Calculated properties

| Formula | Space group | Method | Electron effective mass m* [m0] |
|---|---|---|---|
| CsSnAs | C2/m | r²SCAN+rVV10 | 0.07 |
| BaSr(SeO₄)₂ | R-3 | r2SCAN | 0.57 |